Computed values

## Mo3Al (space group Pm-3n, No. 223), vacancy-mediated migration of vanadium, occupying the Mo lattice site, associated with a missing Mo atom
r2SCAN meta-GGA results
remark: not checked against measurements
solute–vacancy binding energy (positive = attractive): -0.02 eV

## GeH4 on the bare GaN(10-10) surface, intact molecule, surface coverage 1.01 nm^-2
r2SCAN+rVV10 results
remark: not checked against measurements; at best metastable, as a reacted form is lower in r2SCAN+rVV10
adsorption energy E_ads (negative = exothermic): -0.51 eV

## encounter complex for gas-phase conversion of MoO2Br2 and Ga(CH3)3 into MoO2(CH3)Br and Ga(CH3)2Br by ligand exchange, singlet state
PBE0-D3(BJ)//ωB97X-D3(BJ) results
remark: not checked against measurements
ΔH_298 with respect to the isolated reactants: -26.1 kJ mol⁻¹

## CuAl2 (copper dialuminide) (space group I4/mcm, No. 140), unsupported (101) film with a thickness of 1.12 nm, made, 18 atomic planes, both sides ending in Al 0.34 Å above the adjacent Cu plane as cut, ordered O overlayer adsorbed on the upper side at 4.3 atoms nm⁻², current in the [1-1-1] direction at 300 K
r2SCAN meta-GGA results
remark: not checked against measurements
ballistic Landauer conductance per unit width at μ − E_F = -0.2 eV: 6.69 G₀/nm
ballistic Landauer conductance per unit width at μ − E_F = -0.1 eV: 6.61 G₀/nm
ballistic Landauer conductance per unit width at μ − E_F = +0.1 eV: 6.90 G₀/nm
ballistic Landauer conductance per unit width at μ − E_F = +0.2 eV: 6.17 G₀/nm

## bond-breaking step that turns adsorbed CH3CH(CH2)NCCH3 into adsorbed CH3C(CH2)NCCH3 plus hydrogen adatom on Co/Si-terminated CoSi2(110)
harmonic transition-state theory on r2SCAN+rVV10//rev-vdW-DF2 results
remark: the same calculation in rev-vdW-DF2 missed its lab check on barriers; the surface itself rearranges
lg(k_rev/s⁻¹) at 300 °C, site-normalised, unit coverages: 7.3

## (001)-oriented polar orthorhombic Hf0.5Zr0.5O2 (space group Pca2_1) between short-circuited oxygen-terminated IrO2(100) electrodes, 8 cation planes thick, ordered alloy, rutile IrO2 strained to fit the film, abrupt single-domain model, polarization counted from cubic fluorite, with 1/2 O added and 1/2 H added for each outermost cation at its top interface
LDA on r2SCAN+rVV10 geometries results
remark: not checked against measurements; sensitive to spin
polarisation-induced change in mean electron barrier Δφ_n (both interfaces, up state minus down state): 0.88 eV

## clean Mo(110), band of the scissor of CH2 bonded to C and Ru (mixed with the C-C stretch of CH2 bonded to C and Ru; 2 modes per cell) at the reacting site after the step Ru(dmbd)(CO)3 → Ru(dmbd)(CO)2* + CO* (dmbd = 2,3-dimethylbutadiene), computational cell 1.1 nm² in area
r2SCAN+rVV10 results
remark: such values missed their lab check in r2SCAN+rVV10; the product may have lower forms
ν̃_harm of the band's lowest-wavenumber component: 1494 cm^-1
max. harmonic freq. in the band: 1504 cm^-1

## sublimation Ta2(OiPr)8(OMe)2(s) → Ta2(OiPr)8(OMe)2(g), molecular crystal, SG P-1, 1 f.u./primitive cell
rev-vdW-DF2 results
remark: this method missed its lab check on differences between like compounds
ΔZPVE (solid → vapor): -1.4 kJ mol⁻¹

## amorphous oxide of In and Ga in the atomic ratio 1:2, O atom (bonded to 3 In and 1 Ga; to 2 In and 1 Ga without the defect; 2.40 Å from the defect) at interstitial H (charge -1; as H on metal; nearest metals Ga at 1.8 Å, In at 2.0 Å, In at 2.1 Å, Ga at 3.0 Å and Ga at 3.6 Å)
r2SCAN meta-GGA results
remark: such values missed their lab check; a learned potential made the glass; usually not the lowest form at this charge
oxygen-17 quadrupolar coupling C_Q: 2.57 MHz
quadrupolar asymmetry: 0.38

## amorphous In-Ga-Zn oxide (In:Ga:Zn = 1:1:2), Zn atom (bonded to 4 O; 3.70 Å from the defect) at an O vacancy (charge 0; the missing O was bonded to 2 In, 1 Ga and 1 Zn; nearest metals Ga at 1.6 Å, In at 1.9 Å, Zn at 2.3 Å, In at 2.7 Å and Ga at 3.0 Å)
r2SCAN meta-GGA results
remark: not checked against measurements; a learned potential made the glass; includes a lasting rearrangement of the glass; with the core hole its sign may differ
Zn 1s BE shift (initial state only) vs. mean Zn BE of the defect-free film: 0.53 eV
Zn 1s binding energy shift in the initial-state approximation, relative to the same atom without the defect: 0.04 eV

## the aqueous cleavage of the Si-O bond of Si(CH3)2-O in the ring Si(CH3)2O(SiH2O) (a cluster model of a low-k organosilicate) by water (helped by H3PO4), 3 further explicit waters, etchant at 1 mol/L, associative path
PBE0-D3(BJ)/SMD//B3LYP-D4 results
remark: this method missed its lab check
free energy of the pre-reaction complex with respect to the isolated reactants at 25 °C: 19.4 kJ mol⁻¹
Gibbs energy of the addition intermediate at 25 °C measured from the isolated reactants: 35.1 kJ mol⁻¹
Gibbs free energy ΔG at 25 °C of the second transition state, involving cleavage of the Si–O bond and 2 hydrogen transfers, referenced to infinitely separated reactants: 44.1 kJ mol⁻¹

## monoclinic hafnium(IV) oxide (space group P21/c, No. 14), Pd incorporated on the Hf sublattice (Pd_Hf), charge +2, spin 1, about C1 symmetry, nucleus: O with 3 Hf at 2.06 to 2.12 Å, 4.68 Å from the atom with the most spin
r2SCAN on HSE06 geometries results
remark: in a test radical the isotropic part was over 25% off the all-electron value
¹⁷O hyperfine coupling (A_xx + A_yy + A_zz)/3: -9.01 MHz
anisotropic ¹⁷O hyperfine coupling constant b (A∥ = a + 2b): -9.25 MHz

## the aqueous cleavage of the Si-N bond of Si(NH2)3-NH2 (a cluster model of silicon nitride) by HF, 2 further explicit waters, etchant at 1 mol/L, associative path
r2SCAN-D4/SMD//B3LYP-D4 results
remark: this method missed its lab check; the change with temperature is unreliable; ωB97M-V's Si-N barriers are far below those from measured etch rates
log10(k_Eyring/s⁻¹) per bond at 80 °C with 1 mol/L etchant: 10.4

## MoCl4* on Si-terminated tetragonal MoSi2(112) with I* preadsorbed at 5.6 nm⁻², slab area 1.24 × 10⁻¹⁴ cm² per cell
rev-vdW-DF2 results
remark: this method missed its lab check on clean surfaces; the surface itself rearranges; the layer rearranges into a higher form than its reference, and a lower one may exist; it may split as it lands; the search may have missed a lower arrangement of the layer
change in adsorption energy relative to the clean surface (positive = weaker binding): 2.00 eV

## transition state of the gas-phase abstraction Co(EtCp)2 + H → Co(cyclo[C(CH2CH2)CHCHCHCH])(EtCp) + H2, reaction in the triplet state
ωB97X-D3(BJ) results
imaginary frequency magnitude: 1357 cm^-1
sum of Hirshfeld charges on the atoms of the first reactant: 0.04 e
α minus β electron population on the first reactant's atoms: 1.61

## unstrained Si0.25Ge0.75(001) with an overlayer of SiO2, Ge atom (bonded to 2 Si at 2.42 to 2.48 Å and 1 Ge at 2.51 Å; 0.0 Å from the defect's centre; 0.9 Å into the Si0.25Ge0.75 from the interface) at a Ge dangling bond (backed by two Si and one Ge) (charge -1; 0.9 Å into the Si0.25Ge0.75 from the interface) in a stack
HSE06 hybrid DFT results
remark: one small model of the interface; the alloy is an ordered stand-in
q_IAO(Ge) in the ground state: -0.23 e

## the reaction Si2H6* + Cl* → SiH3SiH2* + HCl* on Co/Si-terminated CoSi(100) precovered with 8.5 Cl per nm², 1.17 nm² cell
r2SCAN+rVV10//rev-vdW-DF2 results
remark: the same calculation in rev-vdW-DF2 missed its lab check on clean surfaces' barriers; the surface itself rearranges; the layer rearranges into a higher form than its reference, and a lower one may exist; the slab's lower magnetic state isn't used
reverse activation barrier from the separately adsorbed products: 1.56 eV

## clean Au(100), recoil ejection of Au from the surface, kick along the outward normal to the outermost Au, 8 Au-Au bonds to the surface, 1.35 nm² cell at 0 K
r2SCAN meta-GGA results
average Au-Au bond length to the surface before the kick: 2.89 angstrom
pre-kick Bader charge of the kicked Au: -0.04 e
pre-recoil average Bader net charge of the gold atoms bonded to it: 0.00 e

## alpha-quartz germanium(IV) oxide (space group P3121, No. 152), Al interstitial defect (Al_i), lowest-energy state along the hop path
r2SCAN meta-GGA results
remark: a rival form or path lies close; not checked against measurements
defect relaxation volume in charge state +3 at E_F = E_VBM: -1.1 Å³
defect relaxation volume in charge state +3 at E_F = E_CBM: 18.9 Å³

## bixbyite diindium trioxide (space group Ia-3, No. 206), Ru incorporated on the In sublattice (Ru_In), charge +1, spin 1, on the In site with 6 O at a mean 2.18 Å, about Ci symmetry, nucleus: Ru with 6 O at 1.97 to 2.05 Å, part of the defect and with the most spin
r2SCAN on HSE06 geometries results
remark: not checked against measurements
e²Qq/h for ¹⁰¹Ru: 141 MHz

## α-Ga2O3 (R-3c) with Ti on 6.25% of the Ga sites (2.6×10²¹ cm⁻³), periodic array of neutral dopants, at the undoped r2SCAN lattice, site symmetry 1, no spin-orbit coupling
TASK on r2SCAN geometries results
remark: not checked against measurements; another form is close in energy, and other methods may prefer it
calculated ⟨E⟩ − E_v of the majority-spin impurity band in the bandgap: 4.26 eV
calculated lowest energy of the dopant-induced majority-spin band in the gap, referenced to the top of the valence band: 4.25 eV
calculated in-gap IB maximum, E_max − E_v (majority spin): 4.27 eV
filling fraction of the dopant-induced majority-spin band in the gap: 100 %
proportion of the impurity-induced majority-spin gap states residing on titanium: 88 %
projection of the spin-up (majority) in-gap impurity band onto the atoms adjacent to Ti: 6 %

## α-dibismuth tritelluride, Zn incorporated on the Bi sublattice (Zn_Bi)
r2SCAN+rVV10 with HSE06 band edges results
remark: this method missed its lab check
highest thermodynamically stable charge state: 0.00 e
lowest stable charge state: -1 e

## otherwise clean AlAs(110), reaction AsH2* → AsH* + H* (decomposition of an adsorbed fragment; the group's H moves to a surface As atom that is three or more bonds from its site) at two bonded surface atoms (Al-AsH2 and As-H), 1.36 nm² cell
RPBE//r2SCAN+rVV10 results
remark: r2SCAN+rVV10 missed its lab check on barriers; a lower path may exist
barrier height: 1.47 eV
ΔE‡_rev: 0.52 eV

## alpha-quartz silicon(IV) oxide (space group P3221, No. 154), Zr–H defect pair (Zr_Si–H_i), spin-polarized, total moment 1 μB at charge state 0 and 0 μB at charge state -1, not the lowest-energy structure but a metastable one at charge state 0
HSE06 hybrid DFT results
remark: one charge is never the lowest (negative U); one vibration describes it poorly; such barriers missed their lab check, and real ones can be far lower
electron capture barrier E_b (classical, CCD, initial charge state q = 0): 0.16 eV
Marcus electron-capture barrier, q = 0: 0.15 eV

## N on O's site in amorphous Ga-Zn oxide (Ga:Zn = 1:1), mean over 7 sites with 2 Ga + 1 Zn around the replaced O
HSE06 hybrid DFT results
remark: a learned potential made the glass; not checked against measurements, and a related check on crystals missed; a single hole may be bound too weakly
defect correlation energy U_eff: 0.56 eV

## single Ti adatom on monolayer h-BN under 1.5% of biaxial tension
transition-state theory on rev-vdW-DF2 with r2SCAN+rVV10's prefactor results
remark: the same calculation in r2SCAN+rVV10 missed its lab check on barriers; a closer site of lower spin may have been missed
single-path hopping rate in the most favourable direction at 25 °C: 1.8e+09 s⁻¹
single-path hopping rate in the most favourable direction at 100 °C: 9.2e+09 s⁻¹
single-path hopping rate in the most favourable direction at 250 °C: 5.9e+10 s⁻¹
single-path hopping rate in the most favourable direction at 400 °C: 1.7e+11 s⁻¹

## breaking of the Hf-O bond in a cluster model of HfO2, HfF3-OHf(OH)3, on reaction with H3PO4 in the aqueous phase, with 3 extra explicit water molecules and 1 M etchant, route where the new group first attaches to the metal
r2SCAN-D4/SMD//B3LYP-D4 results
remark: this method missed its lab check; in ωB97M-V/SMD it lies below a neighboring minimum, so is no barrier from that side; includes the metal's uptake of water; the metal may hold too few waters; forms with a further bridge, which can be much lower, were left out
ΔG_TS1 relative to the sum of the isolated reactants (Hf–O bond making, T = 25 °C): -111.9 kJ mol⁻¹

## amorphous oxide of Ga and Zn in the atomic ratio 1:5, Zn atom (with a share of the trapped electrons; neighbours O at 1.99, 2.01 and 2.09 Å; nearest metal Ga at 2.40 Å; 1.73 Å from the defect) at an O vacancy (charge 0; the missing O was bonded to 1 Ga and 3 Zn; nearest metals Ga at 1.4 Å, Zn at 1.7 Å, Zn at 2.0 Å, Zn at 2.3 Å and Zn at 3.4 Å)
r2SCAN ΔSCF results
remark: not checked against measurements; a learned potential made the glass
Zn 2p core-level binding energy shift relative to the Zn average in the defect-free film: 0.02 eV

## SiH2Br(ads) on HfSi(210) (Si-term., b < c < a)
r2SCAN+rVV10//rev-vdW-DF2 results
remark: the same calculation in rev-vdW-DF2 missed its lab check
formation energy referenced to gas-phase SiH4, HBr and H2: -2.26 eV

## amorphous In-Ga-Zn oxide (In:Ga:Zn = 3:1:2), O atom (bonded to 1 In, 1 Ga and 2 Zn; 3.93 Å from the defect) at interstitial H (charge -1; as a hydroxyl; nearest metals Ga at 2.4 Å, Ga at 2.5 Å, In at 2.6 Å, In at 2.7 Å and Zn at 3.2 Å)
r2SCAN meta-GGA results
remark: not checked against measurements; a learned potential made the glass; it may ionize in a larger cell; metals trap two of the electrons, and in HSE06 such forms are almost never as stable as charge +1; without the cell's charged background, about 0.2 eV higher per unit of positive charge; with the core hole its sign may differ
O 1s BE shift (initial state only) vs. mean O BE of the defect-free film: -0.02 eV
O 1s binding energy shift in the initial-state approximation, relative to the same atom without the defect: -0.13 eV

## Pt(111) surface with a 1/4 ML (2×2) oxygen overlayer in fcc hollow sites, surface O atom (bonded to Pt, and to C of the adsorbate; 0.9 Å above the adsorbate-free surface's top heavy atom) beside reacted pyridine (split into C5H4N (on O and Pt) and H (on Pt)), at a coverage of 0.94/nm²
r2SCAN on r2SCAN+rVV10 geometries results
remark: other products may be lower
initial-state Bader charge of O (no core hole): -1.08 e
final-state Bader charge of O, including the core-hole charge: -0.70 e

## first transition state in the aqueous cleavage of the Ge-Ge bond of Ge(GeH3)(OH)2-GeH3 (a cluster model of germanium) by HF, 1 further explicit water, etchant at 1 mol/L, direct path with no adduct; at this point: Ge-F forms, Ge-Ge breaks and H transfer
B3LYP-D4/C-PCM results
r(Ge–Ge_leaving): 3.181 angstrom
imaginary frequency magnitude: 90 cm^-1
Ge-F distance (forming bond): 1.865 angstrom
angle between the incoming and leaving groups at the reaction center: 81 deg